DFT results

GGA-PBEsol predicts that Mg3ScAlSiO8 (Cm) has an enthalpy of mixing ΔH_mix from the Cm end members Mg3Sc2SiO8 and Mg3Al2SiO8 of 24.18 meV atom⁻¹.